DFT results

Cu3Zn (111) (No. 221), 6.3 Å thick; MVS; computed energy gap 0.00 eV
ZnSnBi2 (No. 122), In_Sn, 1/8 substitution; PBEsol; DOS near EF (about ±0.4 eV) 0.185 states/eV per atom